Calculated properties

DFT-HSE06 predicts that Ni2LaSbN(100) (Cmcm) (7.5 Å film) (remark: doubtful: it includes the strain energy of another functional's geometry) has a surface energy per unit area of 1.17 J m⁻².
DFT-HSE06 predicts that the (100) surface of SrPdAuAs2 (P4/nmm) (4.5 Å film) (remark: doubtful: it includes the strain energy of another functional's geometry) has a surface energy per unit area of 0.67 J m⁻².
DFT-r2SCAN gives Rh4CrTi5(110) (P4/mmm) (8.4 Å film) (remark: doubtful) a surface energy per unit area of 1.94 J m⁻².
MACE-MPA-0 (machine-learned potential) gives Pd2PtLa2(001) (Immm) (8.0 Å film) a surface energy per unit area of 1.14 J m⁻².
HISS predicts that AlLu2LaO6(010) (Pmn21) (11.1 Å film) (remark: doubtful: it includes the strain energy of another functional's geometry) has a surface energy per unit area of 0.94 J m⁻².
PET-OMat-S+D3(BJ) (machine-learned potential) gives Al2GaB2As5(11-20) (R3m) (5.6 Å film) a surface energy per unit area of 0.81 J m⁻².
DFT-HSE06 predicts that the (110) surface of MgScPtAu (F-43m) (6.9 Å film) (remark: doubtful: it includes the strain energy of another functional's geometry) has a surface energy per unit area of 1.15 J m⁻².
DFT (LDA) gives NiAs-type MgTe(11-20) (P63/mmc) (6.3 Å film) (remark: doubtful: it includes the strain energy of another functional's geometry) a surface energy per unit area of 0.63 J m⁻².